Calculated properties

## Al2O3(0001) (α phase, clean surface), surface Al atom (bonded to 3 O, and to O of the adsorbate; 0.1 Å above the adsorbate-free surface's top heavy atom; one of 3 alike) beside intact adsorbed W(CO)6, coverage 0.73 × 10¹⁴ cm⁻²
r2SCAN ΔSCF on r2SCAN+rVV10 geometries results
remark: its lab check passed, but had no case like this
Al 2p3/2 binding energy shift relative to the substrate peak: 0.24 eV
Al 2p3/2 XPS shift due to initial-state effects, measured from the substrate's own peak: -0.09 eV
final-state contribution to the Al 2p3/2 core-level shift relative to the substrate peak: 0.33 eV